DFT results

Q: What does optB88-vdW//r2SCAN+rVV10 give for the reaction Mo(CO)6 → Mo(CO)5* + CO* at a full inhibitor layer of benzotriazole (bound by benzotriazole → C6H4N3* + ½ H2; 5.0 per nm²), less one molecule per cell, on bare TiN(100) (1.78 nm² cell) (remark: not checked against measurements; a higher saddle may lie on the way)?
A: The saddle-point energy relative to the isolated reactants is 3.11 eV, the surface reaction barrier starting from the adsorbed state is 3.61 eV and the ΔE‡ shift of the TS level by the inhibitor (inhibited − uninhibited, best site on each) is 3.93 eV.

Task: estimate the optB88-vdW//r2SCAN+rVV10 result for the reaction MoOCl4 → MoOCl3* + Cl* on Ge(100)-(2×1):H with one H per dimer atom (1.28 nm² surface unit cell) (remark: r2SCAN+rVV10 missed its lab check on barriers; the saddle may be that of another motion).
Answer: saddle-point energy relative to the isolated reactants -0.27 eV

Task: estimate the HSE06-D3(BJ)//r2SCAN+rVV10 result for the reaction O-H* + MoCl5 → O-MoCl4* + HCl at a full inhibitor layer of benzoic acid (bound by PhCOOH + OH* → C7H5O2* + H2O; 3.4 per nm²), less one molecule per cell, on OH-terminated amorphous SiO2 (4.1 OH nm⁻²) (1.45 nm² surface unit cell) (remark: not checked against measurements; one patch of a glass that a learned potential made; the slab has a lower form).
Answer: saddle-point energy relative to the isolated reactants 0.36 eV, surface reaction barrier starting from the adsorbed state 1.78 eV, ΔE‡ shift of the TS level by the inhibitor (inhibited − uninhibited, best site on each) 0.87 eV, ΔE, separated reactants → adsorbed products -0.03 eV and reaction energy including product desorption, relative to the separated reactants -0.07 eV

Q: What does HSE06-D3(BJ)//r2SCAN+rVV10 give for the reaction Hf(NEtMe)4 → HfC12H32N4(H)* (in which the surface's O-H bond parts, with what it took from the surface in brackets; Hf(NEtMe)4 = tetrakis(ethylmethylamido)hafnium) on OH-terminated amorphous HfO2 (6.7 OH nm⁻²) (1.19 nm² surface unit cell) (remark: r2SCAN+rVV10 missed its lab check on barriers; one patch of a glass that a learned potential made)?
A: The saddle-point energy relative to the isolated reactants is -1.75 eV.